Calculated properties

Q: What does ωB97M-V//ωB97X-D3(BJ) give for gaseous BMe2(hfac) (name: (hexafluoroacetylacetonato)dimethylborane)?
A: The contribution of carbon 2p atomic orbitals to the molecular orbital that loses an electron on vertical ionization is 55 %, the contribution of oxygen 2p atomic orbitals to the molecular orbital that loses an electron on vertical ionization is 31 %, the contribution of boron 2p atomic orbitals to the molecular orbital that loses an electron on vertical ionization is 5 % and the root-mean-square radius of the orbital emptied on vertical ionisation is 2.0 angstrom.

Q: What does ωB97M-V//ωB97X-D3(BJ) give for gaseous LaEt2(OH) (name: diethyl(hydroxo)lanthanum)?
A: The contribution of carbon 2p atomic orbitals to the molecular orbital that loses an electron on vertical ionization is 67 %, the contribution of lanthanum 5d atomic orbitals to the molecular orbital that loses an electron on vertical ionization is 14 %, the contribution of hydrogen 1s atomic orbitals to the molecular orbital that loses an electron on vertical ionization is 8 % and the root-mean-square radius of the orbital emptied on vertical ionisation is 1.6 angstrom.

Task: estimate the ωB97M-V//ωB97X-D3(BJ) result for gaseous LaPhCl2 (name: dichloro(phenyl)lanthanum).
Answer: contribution of carbon 2p atomic orbitals to the molecular orbital that loses an electron on vertical ionization 64 %, contribution of lanthanum 5d atomic orbitals to the molecular orbital that loses an electron on vertical ionization 13 %, contribution of carbon 2s atomic orbitals to the molecular orbital that loses an electron on vertical ionization 9 %, contribution of hydrogen 1s atomic orbitals to the molecular orbital that loses an electron on vertical ionization 4 %, proportion of the orbital vacated on vertical ionisation lying outside the occupied shells of the free atoms 4 % and root-mean-square radius of the orbital emptied on vertical ionisation 1.7 angstrom

Task: estimate the ωB97M-V//ωB97X-D3(BJ) result for gaseous ScEt2(NH2) (name: amidodiethylscandium).
Answer: contribution of carbon 2p atomic orbitals to the molecular orbital that loses an electron on vertical ionization 68 %, contribution of scandium 3d atomic orbitals to the molecular orbital that loses an electron on vertical ionization 15 %, contribution of hydrogen 1s atomic orbitals to the molecular orbital that loses an electron on vertical ionization 8 %, contribution of carbon 2s atomic orbitals to the molecular orbital that loses an electron on vertical ionization 4 %, proportion of the orbital vacated on vertical ionisation lying outside the occupied shells of the free atoms 4 % and root-mean-square radius of the orbital emptied on vertical ionisation 2.0 angstrom